We ran hybrid DFT (HSE06) on Mn2PaTaO8 (space group Imm2) and found that its theoretical band gap E_g is 1.8 eV.
We ran hybrid DFT (HSE06) on Ca3(SeO4)(TeO3)2 (space group P21) and found that its theoretical band gap E_g is 5.2 eV.
We ran hybrid DFT (HSE06) on Li2U4W4O25 (space group C2/c) and found that its theoretical band gap E_g is 3.9 eV.
We ran r2SCAN+rVV10 on Ba2IrZn (space group R3m) and found that its theoretical band gap E_g is 0.0 eV.
When Na2BiPuO6 (space group R3) is calculated with r2SCAN+U, the theoretical band gap E_g is 1.1 eV.
When Rb3IrO4 (space group I4/mmm) is calculated with hybrid DFT (HSE06), the theoretical band gap E_g is 1.7 eV.
We ran hybrid DFT (HSE06) on YRuO4 (space group P21/c) and found that its theoretical band gap E_g is 1.9 eV.
We ran hybrid DFT (HSE06) on Na8CeO6 (space group R-3) and found that its theoretical band gap E_g is 4.3 eV.
We ran hybrid DFT (HSE06) on Y4Ti3SnO14 (space group R-3m) and found that its theoretical band gap E_g is 4.8 eV.
When TbPdAs (space group Pnma) is calculated with hybrid DFT (HSE06) (remark: 4f levels left out), the theoretical band gap E_g is 0.0 eV.
We ran DFT (r2SCAN) on Ba4Zn3Ga (space group Pmm2) and found that its theoretical band gap E_g is 0.0 eV.
We ran hybrid DFT (HSE06) on Rb2YScSe4 (space group P2/m) and found that its theoretical band gap E_g is 2.5 eV.
We ran hybrid DFT (HSE06) on Pb3UO6 (space group Pnma) and found that its theoretical band gap E_g is 2.9 eV.
We ran DFT (r2SCAN) on Co2Pd9Au (space group P4/mmm) and found that its theoretical band gap E_g is 0.0 eV.
When Ba8Ni2Rh (space group C2/m) is calculated with r2SCAN+rVV10, the theoretical band gap E_g is 0.0 eV.
When EuPtH6 (space group R-3m) is calculated with hybrid DFT (HSE06), the theoretical band gap E_g is 1.5 eV.